r²SCAN on r²SCAN+rVV10 geometries predicts that a surface Ga atom (bonded to 5 O, and to O of the adsorbate; 1.8 Å below the adsorbate-free surface's top heavy atom) beside the adsorbed product of the step O-H* + MoO2Cl2 → O-MoO2Cl* + HCl on OH-covered β-Ga2O3(010) (terminal hydroxyl density 5.8 nm⁻², bridging hydroxyl density 5.8 nm⁻²) (adsorbed at an areal density of 0.73/nm²) (remark: the product may have lower forms) has a ground-state Bader charge of Ga of 2.00 e and a q_Bader(Ga) with the core hole (hole charge included) of 2.41 e.
r2SCAN meta-GGA gives a substitutional B impurity at the Ga site adjacent to a N monovacancy in wurtzite gallium mononitride (space group P63mc, #186) (q = +3) a mean Bader charge per atom for 2 Ga atoms lying 3.6 Å from the defect center of 1.62 e and a mean Bader charge per atom for 2 Ga atoms lying 3.8 Å from the defect center of 1.61 e.
r²SCAN on r²SCAN+rVV10 geometries predicts that a surface Ga atom (bonded to 3 O, and to C of the adsorbate; 1.2 Å below the adsorbate-free surface's top heavy atom) beside intact adsorbed CF2 on clean amorphous InGaZnO4 (adsorbed at an areal density of 0.86/nm²) (remark: one small patch, and a learned potential made the glass; at best metastable, as a reacted form is lower; a bond of the surface opens) has a ground-state Bader charge of Ga of 1.67 e and a q_Bader(Ga) with the core hole (hole charge included) of 1.99 e.